formula	space group	system	functional	remark	result
amorphous InGaZnO4 (cooled at 3 K/ps)	-	O atom (bonded to 3 In; 3.09 Å from the defect) at an O vacancy holding one H (charge -1; as H on metal; the missing O was bonded to 1 In and 2 Ga; nearest metals Ga at 1.6 Å, In at 1.6 Å, Ga at 2.2 Å, In at 3.1 Å and Ga at 3.6 Å)	HSE06 on r2SCAN geometries	such values missed their lab check; a learned potential made the glass; metals trap two of the electrons, and in HSE06 such forms are almost never as stable as charge +1	C_Q (e²qQ/h) of ¹⁷O 5.55 MHz
splitting of CCHCHCHC* into CHCHC* and CHC* on the Al$_{3}$Ta(110) surface with aluminum as the outermost layer	-	-	rev-vdW-DF2	-	C–C distance at the transition state (breaking bond) 2.33 angstrom; imaginary frequency of the transition state (magnitude, rigid slab) 229 cm⁻¹; Bader charge on the adsorbate in the transition state (net) -4.42 e; ZPE difference between transition state and initial state -0.14 eV
Si(111), with one H on each top Si atom	-	band of the skeletal bend at N bonded to two C and Hf (mixed with the skeletal bend at Hf bonded to three N and Si; 3 modes per cell) at the reacting site after the step Si-H* + Hf(NEtMe)4 → Si-Hf(NEtMe)3* + HNEtMe, 1.2 nm² cell	DFT (PBEsol)	not checked against measurements; the product may have lower forms; rough, from few k-points	in-plane IR intensity per cell (x + y) 4.7 km/mol
hexagonal La2O3	P-3m1	interstitial H next to interstitial H, charge -1, spin 1/2, about C2 symmetry, nucleus: La with 7 O at 2.35 to 2.74 Å, 4.8 Å from the atom with the most spin, mean of 2 alike	hybrid DFT (HSE06)	this charge is never the stable one; the isotropic part lacks core polarization	isotropic part of the ¹³⁹La hyperfine tensor 21.7 MHz; b(¹³⁹La) (A∥ = a$_{iso}$ + 2b) 3.47 MHz
electron-impact fragmentation of SiFBr$_{2}$I gas into the cation SiFBrI⁺ and the atomic anion Br⁻	-	-	B2GP-PLYP-D3(BJ)//ωB97X-D3(BJ)	not checked against measurements	reaction threshold energy from thermochemistry at 0 K 8.26 eV
clean Cu(111)	-	reaction [CH2O3S]H* + RuO4 → [CH2O3S]ORuO2(OH)* at a full inhibitor layer of methanesulfonic acid (bound by MeSO3H → CH3SO3* + ½ H2; 5.4 per nm²), A = 1.48 nm², P = 10 Pa	transition-state theory on optB88-vdW//r2SCAN+rVV10	not checked against measurements; an unconfirmed saddle; the adsorbed precursor is ionized, so this holds only at about one per cell; the reference layer relaxed to a lower form; with estimated vibrations	Arrhenius E$_{a}$ of the reaction from the adsorbed state at 250 °C 1.47 eV; log10(k/s⁻¹) from the adsorbed state at 250 °C -2.6
the second transition state in the aqueous cleavage of the Si-Ge bond of Si(GeH3)3-GeH3 (a cluster model of SiGe) by water	-	3 further explicit waters, in pure water, direct path with no adduct; at this point: 2 H transfers	B3LYP-D4/C-PCM	-	Si–Ge_LG distance (LG: leaving group) 4.091 angstrom; unsigned wavenumber of the imaginary mode 1320 cm⁻¹
gas-phase reaction Zn(NMe2)(OiPr) → Zn(OiPr) + NMe2	-	-	r2SCAN-D4//PBE0-D3(BJ)	not checked against measurements	bond dissociation energy at 298 K (as an enthalpy) 257.2 kJ mol⁻¹
intermediate in the aqueous cleavage of the Si-O bond of Si(CH2CH2CF3)(OH)2-OSiH3 (a cluster model of a low-k film or a silane's monolayer) by F⁻	-	3 further explicit waters, etchant at 1 mol/L, associative path; at this point: adduct	ωB97M-V/SMD//B3LYP-D4	-	WBI of the Si–O bond to the leaving group 0.51; IAO charge on the central Si atom 1.82 e; net atomic charge of the leaving O from IAO population analysis -1.02 e; Wiberg bond index (WBI) for the new Si-F bond 0.45
amorphous In-Ga-Zn oxide (In:Ga:Zn = 1:3:2)	-	nearest metal to an H on metal at an O vacancy holding one H (charge -1; with two electrons trapped on metals)	DFT (r2SCAN)	such values missed their lab check; a learned potential made the glass; some sites may ionize in a larger cell; some sites aren't minima in HSE06; some sites include a lasting rearrangement of the glass; most sites are probably less stable than at charge +1	absolute ⁶⁷Zn C_Q (mean of 6 sites where that metal is Zn) 25.8 MHz; minimum magnitude of the ⁶⁷Zn quadrupolar coupling constant C_Q over 6 sites where that atom is Zn 11.2 MHz; greatest magnitude of C_Q = e²qQ/h for ⁶⁷Zn among 6 sites where the species is Zn 39.5 MHz; SD (1σ) of abs(C_Q) for ⁶⁷Zn over 6 Zn sites 9.8 MHz
the reaction CH3CH2CH2CH2* → CH3CH2CHCH2* + H* on Ir(111)	-	-	RPBE//rev-vdW-DF2	not checked against measurements	reaction energy at infinite separation of the adsorbed species -0.20 eV
β-silicon nitride	-	interstitial H ($\mathrm{H_{i}}$), N↑ − N↓ equivalent to 1 μB at q = 0 and 0 μB at q = -1, higher-lying local minimum at q = -1	DFT (r2SCAN)	one charge is never the lowest (negative U); such values missed their lab check	structural relaxation energy of the q = 0 state from the atomic positions of the q = -1 state 1.91 eV; structural relaxation energy of the q = -1 state from the atomic positions of the q = 0 state 1.56 eV
a Si dangling bond (backed by one Ge, one O and one Si) near the interface of HfO2/SiO2 on Si0.5Ge0.5(001) strained to Si	-	0.4 Å into the Si0.5Ge0.5 from interface 4, the lower (001) face of Si0.5Ge0.5 against SiO2	hybrid DFT (HSE06)	one site in one model; one charge is only metastable; this method failed its lab check on Si and SiC	thermodynamic charge transition level ε(+1/0) referenced to the Si$_{0.5}$Ge$_{0.5}$ valence band maximum -0.17 eV; thermodynamic transition level (+1/0), energy below the conduction band edge of Si$_{0.5}$Ge$_{0.5}$ 0.90 eV; thermodynamic charge-state transition energy (+1/0) measured from the valence band top of amorphous HfO$_{2}$ 3.57 eV; conduction band minimum of amorphous HfO$_{2}$ minus the (+1/0) charge transition level 1.99 eV; thermodynamic charge-state transition energy (+1/0) measured from the valence band top of amorphous SiO$_{2}$ 4.12 eV; conduction band minimum of amorphous SiO$_{2}$ minus the (+1/0) charge transition level 3.35 eV
amorphous Ga-Zn oxide (Ga:Zn = 1:2)	-	Zn atom (neighbours O at 1.92, 1.94, 2.01 and 2.02 Å; nearest metal Zn at 2.74 Å), defect-free, quenched sample 1	DFT (r2SCAN)	not checked against measurements; a learned potential made the glass	initial-state zinc 1s core-electron binding energy minus its mean value in the film without defects 0.37 eV
SiGe	F-43m	recoiling Ge atom, bonded to 4 Si, 144-atom cell at 0 K, kicked about 3° off [111], 68° from pointing at a bonded neighbour, on a line that passes 2.1 Å from the Si atom 4.1 Å ahead, one trajectory after a recoil of 13.1 eV	PBEsol on r2SCAN geometries	not checked against measurements	total formation energy of the relaxed residual defects 5.46 eV
clean Mo(110)	-	reaction NMe2* + H* → HNMe2 (ligand's removal by adsorbed hydrogen; following HNMe2 → NMe2* + H*), lateral cell area of 1.12 nm²	r2SCAN+rVV10	-	ΔZPE‡ -0.01 eV; zero-point energy correction to the reaction energy to the separated products 0.14 eV